{"formula": "4H-SiC", "case": "Al-H pair (Al_Si–H_i), 4H structure, charge state 0, at the silicon site coordinated by 4 carbon atoms at 1.88 to 1.89 Å", "xc": "r2SCAN meta-GGA", "remark": "such values missed their lab check", "initial-state C 1s binding-energy shift from the perfect crystal (mean over 2 atoms 3.2 Å from the defect's centre) [eV]": 0.08, "initial-state C 1s binding-energy shift from the perfect crystal (one atom 3.5 Å from the defect's centre) [eV]": 0.23, "initial-state Si 2p binding-energy shift from the perfect crystal (mean over 2 atoms 3.5 Å from the defect's centre) [eV]": -0.04, "initial-state C 1s binding-energy shift from the perfect crystal (one atom 4.5 Å from the defect's centre) [eV]": 0.12, "initial-state Si 2p binding-energy shift from the perfect crystal (one atom 5.4 Å from the defect's centre) [eV]": 0.12}